First-principles data

Formula  Space group  Case  Theory  Remark  Result
HfSi2O6  P42/mnm, no. 136  (001)-oriented surface  DFT (r2SCAN)  -  E_surf 0.46 J/m^2
BiZn2VO6  P-1, no. 2  -  DFT (r2SCAN)  -  formation energy from the elements -1.92 eV atom⁻¹
Rb5NdO4  Pbca  -  DFT (r2SCAN)  -  cell volume per atom 25.7 Å3/atom
Ca3Y2Si3O12  Ia-3d, no. 230  -  DFT (r2SCAN)  -  mass density 3.86 g/cm3; energy above the lowest-energy combination of other phases 19 meV per atom; E_coh per atom 6.56 eV atom⁻¹
Cs2SiP2  Ibam, no. 72  -  DFT (r2SCAN)  -  shear modulus 8 GPa; Young's modulus 22 GPa
Ba7Cu16AlO16  I-42m, no. 121  -  DFT (PBEsol)  -  shear modulus 22 GPa; Young's modulus 61 GPa
Lu2Mn3Si5  P4/mnc, no. 128  -  DFT (r2SCAN)  -  formation energy from the elements -0.56 eV atom⁻¹
ilmenite CdTiO3  R-3  -  DD-RSH-CAM with spin-orbit coupling  -  computed difference between the lowest direct and fundamental band gaps (E_dir − E_g) in DD-RSH-CAM 0.08 eV
Fe11Os5  P4/mmm, no. 123  -  DFT (r2SCAN)  -  cell volume per atom 12.7 Å3/atom
CaCu2Si  P63/mmc, no. 194  -  DFT (r2SCAN)  -  formation energy from the elements -0.34 eV atom⁻¹
Mg28HgCd2ZnO32  I4/mmm, no. 139  -  r2SCANh  -  computed E_g^SOC 3.75 eV; mass density 4.49 g/cm3; energy above the lowest-energy combination of other phases 64 meV per atom
TlBrF  Pm  -  HSE06+D3  -  computed VBM–CBM gap 2.93 eV
CsTmHgS3  Cmcm, no. 63  (130)-oriented surface  HSE06, as a correction to r2SCAN+rVV10  4f levels left out  HSE06 ionization potential 5.39 eV; HSE06 electron affinity 2.33 eV
Ca7Pb3O2  Cmmm, no. 65  (010)-oriented surface  DFT (r2SCAN)  on (010), next to Ca and Pb, at a higher saddle than the lowest, with the bond at 1.22 Å  E_TS(N2 dissociation, r²SCAN) 1.231 eV
Ta4NiGa  P4/mcc, no. 124  -  DFT (r2SCAN)  -  computed VBM–CBM gap 0.00 eV
ilmenite NaBiO3  -  -  DD-RSH-CAM with spin-orbit coupling  -  computed difference between the lowest direct and fundamental band gaps (E_dir − E_g) in DD-RSH-CAM 0.08 eV
Cu2In2SeS3  C2  Cd on In's site  the study of a defect (r2SCAN, against HSE06's band edges)  -  defect formation energy (DFE) with E_F at the center of the band gap, under defect-favoring growth conditions 0.36 eV
CuMg2InS4  Pmn21, no. 31  -  DFT (r2SCAN)  -  formation energy from the elements -1.13 eV atom⁻¹
NaYMgWO6  Pc, no. 7  -  an optimally tuned hybrid (PBE-based)  -  tuned percentage of short-range HF exchange 25.1 %; quadratic spread of the Wannier function used to tune the functional 1.08 Å²
Ba2V3O9  Cc, no. 9  -  r2SCAN+U  -  mass density 4.72 g/cm3; energy above the lowest-energy combination of other phases -6 meV per atom
SrLaAl  P63/mmc, no. 194  (0001)-oriented surface  DFT (r2SCAN)  -  E_surf 0.71 J/m^2
Pb3Zr2TiO9  P3m1  -  DFT (r2SCAN)  -  cell volume per atom 13.9 Å3/atom
Cd2SnO4  Pbam  -  DFT (r2SCAN)  -  reaction energy for O2 evolution 5.24 eV per molecule; relative mass loss Δm/m_0 for the first O2 release step 7.9 %
Ba2ScO4  I4/mmm, no. 139  -  DFT (r2SCAN)  -  highest magnetic moment on any atom 0.29 μ_B; magnetic polarization J 0.10 T; magnitude of the spin polarization at the Fermi level 100 %; lowest energy among non-FM spin configurations, referenced to FM 5 meV per magnetic atom